DFT results

| Crystal | Space group | Method | Result |
|---|---|---|---|
| WSiC2 | P-4m2 | MACE-MPA-0 (machine-learned potential) | stiffness matrix element C44 74.27 GPa |
| rhombohedral ZrGe₂N₄ | R3m | PET-MAD-S 1.6 (machine-learned potential) | stiffness matrix element C44 88.11 GPa; ν_VRH 0.312; polycrystalline P-wave velocity 7.116 km s⁻¹; speed of sound (shear waves, polycrystal) 3.716 km s⁻¹; Debye temperature (elastic) 552.1 K |
| trigonal Ga₂AlP₂As | P3m1 | GFN1-xTB (tight binding) | stiffness matrix element C44 30.21 GPa |
| hexagonal InGa₂P₃ | P6₃mc | PET-OMat-S+D3(BJ) (machine-learned potential) | stiffness matrix element C44 33.66 GPa; ν_VRH 0.273; Vickers hardness (empirical model) 6.051 GPa; polycrystalline P-wave velocity 5.417 km s⁻¹; speed of sound (shear waves, polycrystal) 3.026 km s⁻¹; Debye temperature (elastic) 358.2 K |